| Crystal | Symmetry | System | Theory | Remark | Result |
|---|---|---|---|---|---|
| α-Ga2O3:Ce (R-3c) with Ce_Ga on 6.25% of Ga sites, 2.6×10²¹ cm⁻³ | - | periodic dopants in charge state q = 0, undoped lattice parameters from r2SCAN, w/o SOC | r²SCAN | not checked against measurements; dopant states pin the Fermi level, so the carrier count is an estimate | mean energy of the lowest majority-spin Ce f level in the conduction band (above the valence band edge) 4.28 eV; bottom of the lowest majority-spin Ce f level in the conduction band (above the valence band edge) 4.26 eV; top of the lowest majority-spin Ce f level in the conduction band (above the valence band edge) 4.29 eV; filling of the lowest majority-spin Ce f level in the conduction band 93 %; share on Ce of the lowest majority-spin Ce f level in the conduction band 97 % |
| amorphous In-Ga-Zn oxide (In:Ga:Zn = 2:1:3) | - | O atom (bonded to 1 In, 1 Ga and 2 Zn; 3.60 Å from the defect) at an O vacancy (charge +2; the missing O was bonded to 1 In, 1 Ga and 2 Zn; nearest metals Zn at 2.1 Å, Zn at 2.3 Å, In at 2.4 Å, Ga at 2.4 Å and Zn at 3.3 Å) | HSE06 on r2SCAN geometries | such values missed their lab check; a learned potential made the glass; the sign means little, as η is near 1 | ¹⁷O quadrupole coupling constant (C_Q) 1.95 MHz |
| alpha-quartz SiO2 | - | Mg-for-Si substitution adjacent to Na at an interstitial site, charge 0, spin 1/2, about C1 symmetry, nucleus: O with 2 Si at 1.62 Å, 4.82 Å from the atom with the most spin | DD-PBE0 on HSE06 geometries | - | ¹⁷O isotropic hyperfine coupling constant -6.98 MHz; A_dip(¹⁷O) (A∥ = A_iso + 2A_dip) -1.80 MHz; ¹⁷O quadrupolar coupling constant C_Q -5.41 MHz; local spin population from Voronoi analysis 0.009 electrons |
| Si on C's site near the interface of nitrided SiO2 on the polar faces of 4H-SiC | - | 3.1 Å into the 4H-SiC from interface 2, the C face, (000-1), of 4H-SiC against nitrided SiO2, at a site bonded to 4 Si | r²SCAN | one site in one model; not converged with the cell's size; the same calculation in HSE06 missed its lab check | U_eff (q = 0) 1.95 eV |
| OH-covered monoclinic HfO2(-111) (2.3 terminal OH nm⁻², 2.3 bridging OH nm⁻²) | - | band of the wag of CH2 bonded to Al and C (mixed with the rock of CH3 bonded to C; 2 modes per cell) at the reacting site after the step O-H* + AlEt3 → O-AlEt2* + C2H6, 1.3 nm² supercell | r2SCAN+rVV10 | the product may have lower forms | relative weight of the specified vibration in the band 48 % |
| Cu2O | Pn-3m, #224 | N-for-O substitution adjacent to the O vacancy, charge -1, Cs but nearly C3v symmetry, local vibrational mode: the highest of 3 | PBEsol at r2SCAN's lattice | its lab check passed, but had no case like this; the structure may be metastable in r2SCAN | harmonic vibrational frequency 700 cm^-1 |
| gas-phase protolysis Co(EtCp)2 + HI → Co(EtCp)I + EtCpH | - | EtCpH: 1-ethylcyclopentadiene | r2SCAN-D4//ωB97X-D3(BJ) | the same calculation in ωB97M-V missed its lab check on transition metals' reaction enthalpies | enthalpy of reaction at 298 K 25.6 kJ mol⁻¹ |
| amorphous InGaZnO4 surface with 6.9 OH groups per nm² | - | band of the bend of OH bonded to two Zn (the lower in wavenumber of 2 such; one mode per cell) at the reacting site before the step O-H* + Si(OEt)4 → O-Si(OEt)3* + EtOH, 1.2 nm² supercell | GGA-PBEsol | not checked against measurements; one small patch, and a learned potential made the glass; less sure, as it couples to atoms that were held; rough, from few k-points | infrared band strength per cell, summed over the two in-plane axes 89 km/mol |
| bare Cu(100) | - | O atom (bonded to 2 O) of intact adsorbed O3, coverage 0.99 per nm² | RPBE ΔSCF on r2SCAN+rVV10 geometries | not checked against measurements; at best metastable, as a reacted form is lower | core-level O 1s binding-energy shift (relative to O bonded to 2 O in gaseous O3, after adding the adsorbate-free surface's work function) -10.41 eV |
| bixbyite In2O3 | Ia-3 | Ti on In's site next to Zn on In's site, charge 0, on the In site with 6 O at 2.18 Å and the In site with 6 O at 2.13 to 2.23 Å | r²SCAN | such values missed their lab check | initial-state O 1s core-level binding energy shift relative to the pristine crystal for an atom 1.4 Å from the defect center -0.03 eV; initial-state O 1s core-level binding energy shift relative to the pristine crystal for an atom 1.5 Å from the defect center -0.08 eV; initial-state O 1s core-level binding energy shift relative to the pristine crystal, averaged over 2 atoms at 2.6 Å from the defect center (lower value of 2 inequivalent site types at that distance) -0.01 eV; initial-state O 1s core-level binding energy shift relative to the pristine crystal for an atom 2.6 Å from the defect center (higher value of 2 inequivalent site types at that distance) 0.05 eV; initial-state O 1s core-level binding energy shift relative to the pristine crystal for an atom 2.9 Å from the defect center 0.03 eV; initial-state O 1s core-level binding energy shift relative to the pristine crystal for an atom 3.0 Å from the defect center -0.07 eV |
| bare CoSi2(111), ending in a Si-Co-Si trilayer | - | C atom (bonded to H, 2 C and Co; one of 5 alike) of intact adsorbed CoCp(CO)2, coverage 0.91 per nm² | RPBE ΔSCF on r2SCAN+rVV10 geometries | not checked against measurements; partly dissociated, with a bond stretched by over 18% | core-level C 1s binding-energy shift (relative to C bonded to H, 2 C and Co in gaseous CoCp(CO)2, after adding the adsorbate-free surface's work function) -1.12 eV |
| GaAl3P4 | P-43m, #215 | C at an interstitial site, alloy with an ordered atomic arrangement | G0W0 from r2SCAN + r2SCAN relaxation energies | a lower state may be missing; a charge may not be stable; not converged with the cell's size; not checked against measurements | E(2+/1+) - E_VBM 0.39 eV; E(1-/2-) - E_VBM 2.25 eV |
| amorphous In-Ga-Zn oxide (In:Ga:Zn = 1:2:1) | - | O atom (neighbours Ga at 1.87 Å (which has 5 O), Zn at 1.91 Å (5 O), In at 2.15 Å (4 O); 2.62 Å from the defect) at an O vacancy holding one H (charge 0; as H on metal; the missing O was bonded to 2 In and 1 Ga; nearest metals Ga at 2.0 Å, In at 2.1 Å, In at 2.2 Å, In at 3.2 Å and Zn at 3.3 Å) | r²SCAN | a learned potential made the glass; it may ionize in a larger cell; this form is never the stable one in HSE06 | l = 0 component of the spin population in the atom's PAW augmentation sphere 0.003 electrons; l = 1 projected spin population in the atom's PAW augmentation sphere 0.024 electrons |
| amorphous In-Ga-Zn oxide (In:Ga:Zn = 1:1:2) | - | Zn atom (bonded to 4 O; 3.64 Å from the defect) at an O vacancy (charge 0; the missing O was bonded to 1 Ga and 2 Zn; nearest metals Zn at 1.6 Å, Ga at 1.6 Å, Zn at 2.1 Å, Zn at 3.3 Å and Ga at 3.3 Å) | HSE06 on r2SCAN geometries | such values missed their lab check; a learned potential made the glass; includes a lasting rearrangement of the glass | ⁶⁷Zn NMR quadrupolar coupling parameter C_Q 47.0 MHz |
| a Si vacancy near the interface of SiO2 on Si(111) | - | 4.9 Å into the Si from interface 1, at a site bonded to 4 Si | r²SCAN | one site in one model; a nearby site is lower; a lower state of another sort isn't counted; the same calculation in HSE06 missed its lab check | U_eff (q = 0) 0.74 eV |
| clean Ru(0001) surface | - | band of the Si-Cl stretch of Cl bonded to Si (mixed with the Ru-Si stretch of Si bonded to three Cl and Ru; one mode per cell) at the reacting site after the step SiCl4 → SiCl3* + Cl*, 1.0 nm² supercell | rev-vdW-DF2 | not checked against measurements; the product may have lower forms | infrared intensity I_⊥ (per cell, field perpendicular to the surface plane) 66 km/mol |